Calculated properties

HSE gives Sn$_{8}$Bi$_{2}$AsP$_{3}$ (Pm) a calculated band gap of 0.00 eV.
HSE predicts that InAl2As3 (Cm) has a calculated band gap of 1.89 eV.
vdW-DF3-opt2 gives a sheet of Hf3S4SeTe (Cm) (1 layer) (remark: doubtful: the gap is so narrow that the bands may be crossed or inverted) a calculated band gap of 0.08 eV.
HSE predicts that ErNiC$_{2}$ (Amm2) has a calculated band gap of 0.00 eV.
HISS+SOC gives the (010) facet of CaBi$_{2}$O$_{4}$ (Fdd2) (8.9 Å thick) a calculated band gap of 3.33 eV.
HSE predicts that the (111) surface of Ca2Rh6B (Fm-3m) (9.3 Å film) has a calculated band gap of 0.00 eV.
r²SCAN gives the (100) surface of DyNi2Ge2 (I4/mmm) (4.0 Å film) a calculated band gap of 0.00 eV.
GGA-PBEsol gives the (100) facet of Cd$_{2}$Zn$_{3}$S$_{5}$ (C2) (17.6 Å thick) a calculated band gap of 1.12 eV.